{"compound": "HfTeS", "space_group": "P3m1", "system": "(0001) surface", "method": "r2SCAN+rVV10", "surface energy per unit area [J/m^2]": 0.2}
{"compound": "BaCa2UN4(001) slab", "space_group": "Fmm2", "method": "r2SCAN", "surface energy per unit area [J/m^2]": 0.9}
{"compound": "MnPd5(11-20) slab", "space_group": "P-62m", "method": "r2SCAN", "surface energy per unit area [J/m^2]": 1.6}
{"compound": "Hf3Se2(001) slab", "space_group": "I4/mmm", "method": "r2SCAN+D4", "surface energy per unit area [J/m^2]": 0.2}
{"compound": "HoRh2P2", "space_group": "P4/nmm", "system": "(101) surface", "method": "r2SCAN", "surface energy per unit area [J/m^2]": 1.2}
{"compound": "BaMg2P2(10-11) slab", "space_group": "P-3m1", "method": "r2SCAN", "surface energy per unit area [J/m^2]": 0.5}
{"compound": "Ba2LaSbO6(10-14) slab", "space_group": "R-3", "method": "r2SCAN", "surface energy per unit area [J/m^2]": 1.0}
{"compound": "LaY5Cu4(001) slab", "space_group": "P4/m", "method": "r2SCAN", "surface energy per unit area [J/m^2]": 1.1}
{"compound": "BaRhIn3Sn(012) slab", "space_group": "Pmma", "method": "r2SCAN", "surface energy per unit area [J/m^2]": 0.6}
{"compound": "Zr3NbC(001) slab", "space_group": "C2/m", "method": "r2SCAN", "surface energy per unit area [J/m^2]": 2.1}
{"compound": "VNi5Cu2(001) slab", "space_group": "I4/mmm", "system": "spin-paired calculation", "method": "r2SCAN", "surface energy per unit area [J/m^2]": 2.0}
{"compound": "In2SeS2(101) slab", "space_group": "I41md", "method": "r2SCAN+rVV10", "remark": "may be polar", "surface energy per unit area [J/m^2]": 0.6}